Simulation summary

When a single Al adatom on free-standing pristine monolayer 1H-MoS$_2$ under 6% biaxial tensile strain is calculated with RPBE on r2SCAN+rVV10 geometries (remark: the same calculation in r2SCAN+rVV10 missed its lab check), the binding strength at the deepest site, measured from the isolated atom (positive if bound) is 1.82 eV and the transition-state energy relative to the isolated atom, for passage through the sheet is -0.08 eV. We ran r2SCAN+rVV10 on one Hf atom on suspended single-layer 1H-MoS$_2$ with a vacancy cluster of one Mo plus three nearest-neighbour S atoms, cut from the top face (remark: this method missed its lab check) and found that its binding strength at the deepest site, measured from the isolated atom (positive if bound) is 8.77 eV, its adsorption energy at the most stable site relative to bulk Hf, negative if more stable than the bulk is -2.08 eV and its relative energy of the deepest site (zero: adatom on pristine sheet) is -5.97 eV. When single Sr atom on defective monolayer h-BN (free-standing, single N vacancy) is calculated with rev-vdW-DF2 on r2SCAN+rVV10 geometries (remark: the same calculation in r2SCAN+rVV10 missed its lab check), the binding strength at the deepest site, measured from the isolated atom (positive if bound) is 1.32 eV, the transition-state energy relative to the isolated atom, for passage through the sheet is 4.84 eV, the relative energy of the deepest site (zero: adatom on pristine sheet) is -1.09 eV and the saddle-point energy for permeation through the sheet, relative to an adatom on the pristine sheet is 5.07 eV. When one Co atom on free-standing graphene with a divacancy whose 4 rim atoms are replaced by O is calculated with RPBE on r2SCAN+rVV10 geometries (remark: the same calculation in r2SCAN+rVV10 missed its lab check), the binding strength at the deepest site, measured from the isolated atom (positive if bound) is 1.04 eV and the relative energy of the deepest site (zero: adatom on pristine sheet) is -0.90 eV. We ran r2SCAN meta-GGA on the H-O pair (interstitial H and interstitial O) in Cu (Fm-3m) (108-site supercell, 4.40 Å apart, sharing no host neighbours, H beside 6 Cu, O beside 6 Cu) (remark: not checked against measurements) and found that its pair binding energy (positive when binding is favorable) is 0.008 eV. When one Co atom on a free-standing octahedral (1T) PtS$_2$ monolayer missing one S atom from the upper face and a nearest S atom from the lower face is calculated with RPBE on r2SCAN+rVV10 geometries (remark: the same calculation in r2SCAN+rVV10 missed its lab check; the empty opening is metastable; a lower state that displaces an atom of the sheet isn't counted), the binding strength at the deepest site, measured from the isolated atom (positive if bound) is 3.24 eV and the relative energy of the deepest site (zero: adatom on pristine sheet) is -1.51 eV. We ran HSE06+rVV10 on r2SCAN+rVV10 geometries on Cs adatom on free-standing graphene with a F-passivated six-atom pore (one ring missing), one F on each of the 6 rim atoms (remark: the same calculation in r2SCAN+rVV10 missed its lab check) and found that its binding strength at the deepest site, measured from the isolated atom (positive if bound) is 1.79 eV, its transition-state energy relative to the isolated atom, for passage through the sheet is 1.75 eV, its relative energy of the deepest site (zero: adatom on pristine sheet) is -0.14 eV and its saddle-point energy for permeation through the sheet, relative to an adatom on the pristine sheet is 3.40 eV. We ran HSE06+rVV10 on r2SCAN+rVV10 geometries on a single Sr atom on freestanding graphene with a four-atom vacancy (one C atom and its three neighbours missing) (remark: the same calculation in r2SCAN+rVV10 missed its lab check) and found that its binding strength at the deepest site, measured from the isolated atom (positive if bound) is 4.27 eV, its transition-state energy relative to the isolated atom, for passage through the sheet is -2.13 eV, its relative energy of the deepest site (zero: adatom on pristine sheet) is -3.26 eV and its saddle-point energy for permeation through the sheet, relative to an adatom on the pristine sheet is -1.12 eV. We ran r2SCAN+rVV10 on isolated Y atom on a suspended pristine 1H-WS$_2$ monolayer (remark: this method missed its lab check) and found that its binding strength at the deepest site, measured from the isolated atom (positive if bound) is 1.98 eV, its transition-state energy relative to the isolated atom, for passage through the sheet is 3.42 eV, its adsorption energy at the most stable site relative to bulk Y, negative if more stable than the bulk is 2.36 eV and its ΔE$_{TS}$ for passing through the sheet (ref. bulk Y) is 7.76 eV. When the Mn-F pair (Mn on Al's site and F off-centre on a vacant Al site) in Al (Fm$\bar{3}$m) (separated by 4.26 Å, their lattice sites by 2.82 Å, no host atom adjacent to both, 3 Al around F, 108-site supercell) is calculated with r2SCAN meta-GGA (remark: this method missed its lab check on indium's pairs in Cu and Ag; may include binding to the vacancy beside F; may not be converged with the k-mesh), the pair binding energy (positive when binding is favorable) is -0.086 eV. When Cu/1H-MoS$_2$ free-standing monolayer with a four-S vacancy cluster made of two adjacent empty columns (one Cu atom) is calculated with r2SCAN+rVV10 (remark: this method missed its lab check; a lower state that displaces an atom of the sheet isn't counted), the binding strength at the deepest site, measured from the isolated atom (positive if bound) is 3.52 eV, the adsorption energy at the most stable site relative to bulk Cu, negative if more stable than the bulk is 0.61 eV and the relative energy of the deepest site (zero: adatom on pristine sheet) is -1.74 eV. When one Ti atom on a free-standing graphene membrane with an O-substituted one-ring nanopore (6 C atoms missing, 6 rim atoms replaced by O) is calculated with rev-vdW-DF2 on r2SCAN+rVV10 geometries (remark: the same calculation in r2SCAN+rVV10 missed its lab check; a lower state that displaces an atom of the sheet isn't counted), the binding strength at the deepest site, measured from the isolated atom (positive if bound) is 1.73 eV and the relative energy of the deepest site (zero: adatom on pristine sheet) is 0.03 eV. When one manganese atom on an unsupported 1H-phase MoTe$_2$ monolayer with one tellurium vacancy on the upper side is calculated with HSE06+rVV10 on r2SCAN+rVV10 geometries (remark: the same calculation in r2SCAN+rVV10 missed its lab check), the binding strength at the deepest site, measured from the isolated atom (positive if bound) is 3.72 eV and the relative energy of the deepest site (zero: adatom on pristine sheet) is -3.01 eV. We ran RPBE on r2SCAN+rVV10 geometries on one Mo atom on free-standing graphene with a divacancy rebuilt as three pentagons and three heptagons (remark: the same calculation in r2SCAN+rVV10 missed its lab check) and found that its binding strength at the deepest site, measured from the isolated atom (positive if bound) is 1.56 eV and its relative energy of the deepest site (zero: adatom on pristine sheet) is -1.74 eV. When one Zn atom on a free-standing octahedral (1T) SnS$_2$ monolayer missing one S atom from the upper face and a nearest S atom from the lower face is calculated with rev-vdW-DF2 on r2SCAN+rVV10 geometries (remark: the same calculation in r2SCAN+rVV10 missed its lab check), the binding strength at the deepest site, measured from the isolated atom (positive if bound) is 0.57 eV, the transition-state energy relative to the isolated atom, for passage through the sheet is 0.11 eV, the relative energy of the deepest site (zero: adatom on pristine sheet) is 0.30 eV and the saddle-point energy for permeation through the sheet, relative to an adatom on the pristine sheet is 0.99 eV. When one calcium atom on an unsupported 1H-phase TaS$_2$ monolayer with one sulfur vacancy on the upper side is calculated with rev-vdW-DF2 (remark: the same calculation in r2SCAN+rVV10 missed its lab check; a site away from the opening is lower), the binding strength at the deepest site, measured from the isolated atom (positive if bound) is 4.06 eV, the adsorption energy at the most stable site relative to bulk Ca, negative if more stable than the bulk is -2.19 eV and the relative energy of the deepest site (zero: adatom on pristine sheet) is 0.75 eV. When the Al-F pair (Al on Mo's site and F off-centre on a vacant Mo site) in Mo (Im$\bar{3}$m) (cell with 108 lattice sites, actual separation 3.77 Å, nominal site separation 4.46 Å, 2 bridging host atoms, F 5-fold coordinated to Mo) is calculated with RPBE on rescaled r2SCAN geometries (remark: the same calculation in r2SCAN missed its lab check on indium's pairs in Cu and Ag; may include binding to the vacancy beside F; may not be converged with the k-mesh), the pair binding energy (positive when binding is favorable) is -0.006 eV. We ran HSE06+rVV10 on r2SCAN+rVV10 geometries on one Li atom on a free-standing octahedral (1T) PtSe$_2$ monolayer missing one Se atom from the upper face and a nearest Se atom from the lower face (remark: the same calculation in r2SCAN+rVV10 missed its lab check) and found that its binding strength at the deepest site, measured from the isolated atom (positive if bound) is 3.12 eV and its relative energy of the deepest site (zero: adatom on pristine sheet) is -1.12 eV. When isolated Ti atom on substrate-free single-layer h-BN with a 21.8° misorientation tilt boundary of pentagons and heptagons having homonuclear N-N bonds is calculated with HSE06+rVV10 on r2SCAN+rVV10 geometries (remark: the same calculation in r2SCAN+rVV10 missed its lab check), the binding strength at the deepest site, measured from the isolated atom (positive if bound) is 2.96 eV and the relative energy of the deepest site (zero: adatom on pristine sheet) is -2.27 eV. We ran rev-vdW-DF2 on r2SCAN+rVV10 geometries on one Rh atom on free-standing pristine monolayer 1H-MoS2, at 6% biaxial tension (remark: the same calculation in r2SCAN+rVV10 missed its lab check) and found that its binding strength at the deepest site, measured from the isolated atom (positive if bound) is 3.84 eV and its transition-state energy relative to the isolated atom, for passage through the sheet is -2.58 eV. We ran RPBE on r2SCAN+rVV10 geometries on isolated Ti atom on a suspended pristine 1H-WS$_2$ monolayer (remark: the same calculation in r2SCAN+rVV10 missed its lab check; a lower state that displaces an atom of the sheet isn't counted) and found that its binding strength at the deepest site, measured from the isolated atom (positive if bound) is 1.54 eV. We ran r2SCAN+rVV10 on a single Cr atom on freestanding graphene with a double vacancy (remark: this method missed its lab check) and found that its binding strength at the deepest site, measured from the isolated atom (positive if bound) is 5.19 eV, its transition-state energy relative to the isolated atom, for passage through the sheet is -4.66 eV, its adsorption energy at the most stable site relative to bulk Cr, negative if more stable than the bulk is -1.44 eV, its ΔE$_{TS}$ for passing through the sheet (ref. bulk Cr) is -0.91 eV, its relative energy of the deepest site (zero: adatom on pristine sheet) is -4.78 eV and its saddle-point energy for permeation through the sheet, relative to an adatom on the pristine sheet is -4.24 eV. When single Ag atom on free-standing monolayer 1H-MoSe$_2$ with a V_MoSe6 vacancy complex (one Mo and its six Se neighbours missing) is calculated with rev-vdW-DF2 on r2SCAN+rVV10 geometries (remark: the same calculation in r2SCAN+rVV10 missed its lab check; the empty opening is metastable), the binding strength at the deepest site, measured from the isolated atom (positive if bound) is 3.87 eV and the relative energy of the deepest site (zero: adatom on pristine sheet) is -3.17 eV. We ran rev-vdW-DF2 on r2SCAN+rVV10 geometries on Ni single atom on free-standing 1H-phase MoS$_2$ monolayer with one Nb dopant occupying one Mo site (remark: the same calculation in r2SCAN+rVV10 missed its lab check) and found that its binding strength at the deepest site, measured from the isolated atom (positive if bound) is 3.76 eV and its relative energy of the deepest site (zero: adatom on pristine sheet) is -0.34 eV.